First-principles data

[HSE06-D3(BJ)//r²SCAN+rVV10] hydroxylated anatase TiO2(001), with 4.7 terminal OH per nm², etch step *Ti + *OH + HBr(g) → *Ti-Br + H2O(g) (HBr turning OH into H2O), 1.28 nm² cell (remark: not checked against measurements; other bonds change too): most favorable ΔE_r among the sites examined, with reactants and products both at infinite separation = -0.18 eV
[rev-vdW-DF2] hydroxylated m-HfO2(-111) surface (OH coverage: 2.3 nm⁻² terminal, 2.3 nm⁻² bridging), band of the Hf-O stretch of OH bonded to Hf (one mode per cell) at the reacting site before the step O-H* + MoO2Cl2 → O-MoO2Cl* + HCl, cell area 1.3 nm² (remark: not checked against measurements; less sure, as it couples to atoms that were held): I_IR per cell (E ⊥ surface) = 25 km/mol
[r²SCAN+rVV10] amorphous SiO2 with 4.1 OH per 100 Å² of surface, reaction [C4H12NSi]* + Ru(C6H6)(chd) → [C4H12NSi]Ru(C6H6)* + chd (Ru(C6H6)(chd) = (benzene)(1,3-cyclohexadiene)ruthenium) at a full inhibitor layer of bis(dimethylamino)dimethylsilane (bound by SiMe2(NMe2)2 + H* → SiC4H12N* + C2H7N; 2.1 per nm²), less one molecule per cell,, 1.45 nm² supercell (remark: not checked against measurements; one patch of a glass that a learned potential made; the reference layer relaxed to a lower form; the slab has a lower form): reaction energy from the separated reactants to the separated products = 2.27 eV
[DFT (r2SCAN)] self-diffusion in the rhodium crystal lattice (remark: this method missed its lab check): migration barrier of the Rh vacancy = 1.89 eV, migration barrier of the Rh self-interstitial = 0.26 eV
[PBEsol + Kubo-Greenwood] orthorhombic TiSi2 (titanium disilicide) (Fddd, no. 70), vacancies created by randomly removing Si atoms, 18% of Si sites, equivalent to 11.9 per 100 total lattice sites, no thermal vibrations, isotropic average (remark: not checked against measurements; the lattice partly rebuilt itself on relaxing; a cell changed shape, which a film might not allow; not fully relaxed): ρ_res = 153 μΩ-cm, residual resistivity per unit defect concentration = 13 μΩ cm per % of sites
[transition-state theory on r²SCAN+rVV10] single Cu adatom on monolayer WSe2 (remark: this method missed its lab check on barriers): rate constant k_hop(25 °C) per path, easiest direction = 4.3e+08 s⁻¹, rate constant k_hop(100 °C) per path, easiest direction = 2.9e+09 s⁻¹, rate constant k_hop(250 °C) per path, easiest direction = 2.5e+10 s⁻¹, rate constant k_hop(400 °C) per path, easiest direction = 8.1e+10 s⁻¹
[ωB97M-V//ωB97X-D3(BJ)] gaseous BMeF, name: fluoro(methyl)boron: B 2p character of the orbital vacated on vertical ionization = 43 %, B 2s character of the orbital vacated on vertical ionization = 26 %, F 2p character of the orbital vacated on vertical ionization = 9 %, C 2p character of the orbital vacated on vertical ionization = 6 %, H 1s character of the orbital vacated on vertical ionization = 6 %, hole-orbital weight outside the occupied free-atom shells (vertical ionization) = 9 %
[optB88-vdW//rev-vdW-DF2] CHCHCHC* → CCHCHC* + H* on the Si-terminated NbSi2(10-12) surface (remark: not checked against measurements): reaction energy with each species adsorbed separately = 0.10 eV
[r²SCAN+rVV10 on rev-vdW-DF2 geometries] adsorbate-free Cu2O(111), ordered monolayer of the carboxylic acid C12H22O2 (R-COOH → RCOO* + H*, R = undec-10-enyl, H* on a surface anion) (remark: this kind of calculation missed its lab check; a non-stoichiometric surface may be more stable; at one density or more, not every molecule is bonded to the surface; at one density or more, protons moved, so the layer isn't quite the equation's product; at one density or more, includes a rearrangement of the surface): grafting density that minimizes the energy per molecule (candidates 3.23 and 4.84) = 3.23 molecules/nm²
[B2GP-PLYP-D3(BJ)//ωB97X-D3(BJ)] the gas-phase dissociation GaMe(dmae) → Ga(dmae) + CH3, dmae: 2-dimethylaminoethoxo (remark: not checked against measurements): BDE(0 K) = 1.04 eV
[RPBE//rev-vdW-DF2] cyclic adsorbate cyclo[C(CHCH2)CHCHCHCHCH] on a Ru(10-11) slab (remark: the same calculation in rev-vdW-DF2 missed its lab check on binding energies): harmonic-oscillator adsorption free energy at 10 Pa, 200 °C = -0.25 eV, harmonic-oscillator adsorption free energy at 10 Pa, 300 °C = 0.07 eV, harmonic-oscillator adsorption free energy at 10 Pa, 400 °C = 0.38 eV
[B3LYP-D4/C-PCM] Ti–O bond cleavage by HF in the titanium silicate cluster model Ti(OH)3-OSi(OH)3 in aqueous solution, plus 3 explicit H2O, etchant conc. 1 M, route beginning with attachment of the incoming group to the metal (remark: this method missed its lab check; the metal has fewer neighbors than in many solids, so may react far more easily than its film; the metal may hold too few waters; ωB97M-V's barriers on metals are below measured ones; forms with a further bridge, which can be much lower, were left out): G(top) − G(bottom) at 25 °C for the two points that set the ωB97M-V barrier = 36.0 kJ/mol
[binary-encounter-Bethe (BEB) theory on Hartree-Fock orbitals with an ωB97M-V threshold] gaseous CBrI2, name: bromodiiodomethyl radical (remark: not checked against measurements): σ_ion (total, electron impact, 8 eV) = 0.0445 Å², σ_ion (total, electron impact, 10 eV) = 0.342 Å², σ_ion (total, electron impact, 12 eV) = 1.55 Å², σ_ion (total, electron impact, 15 eV) = 4.23 Å², σ_ion (total, electron impact, 20 eV) = 8.22 Å², σ_ion (total, electron impact, 30 eV) = 12.8 Å²
[ωB97M-V//r²SCAN+rVV10] clean (0001)-oriented surface of La2O3 in the hexagonal phase, reaction La(OCH3)3* + 3 H* (on O) → La vacancy holding 3 H + La(OCH3)3(g) at a top La atom (originally bonded to 6 O), 1.20 nm² surface cell (remark: not checked against measurements): E_des of the etch product = 4.90 eV
[r²SCAN+rVV10] wurtzite Zn0.67Mg0.33O with Hf on 2.08% of the cation sites and compensating vacancies on 2.08% of the cation sites, stress-free, one quasi-random Zn30Mg16HfO48 cell: theoretical density = 4.864 g cm⁻³, effective polar phonon frequency perpendicular to c = 437 cm^-1, effective polar optical phonon frequency parallel to the c axis = 355 cm^-1
[rev-vdW-DF2] Ti(HBr)NBr on N/Ti-terminated TiN(100): net atoms-in-molecules (AIM) charge of the adsorbate = -0.49 e, work function change upon adsorption at one adsorbate per 1.07 nm² = 0.58 eV, upper end of the adsorbate's harmonic vibrational spectrum = 1577 cm^-1